## amorphous HfOF<sub>2</sub> (a-HfOF<sub>2</sub>), top Hf atom (originally bonded to 6 F) carrying 3 Br (the surface has 3 F fewer), 1.39 nm² slab cell
r²SCAN+rVV10 results
remark: a state may be metastable; one site of one small amorphous model
Bader charge of the Hf atom: 2.58 e
total Bader charge of the ligands: -1.75 e
outward displacement of the Hf atom: 0.00 Å
length of the Hf atom's shortest bond to the surface: 1.97 Å
number of the Hf atom's remaining bonds to the surface: 3

## N(CH<sub>3</sub>)<sub>3</sub> loss from AlH<sub>2</sub>(N(CH<sub>3</sub>)<sub>3</sub>)* to give AlH<sub>2</sub>* + N(CH<sub>3</sub>)<sub>3</sub>* on tungsten (110)
r²SCAN+rVV10//rev-vdW-DF2 results
remark: the same calculation in rev-vdW-DF2 missed its lab check
activation barrier from the adsorbed reactant: 1.31 eV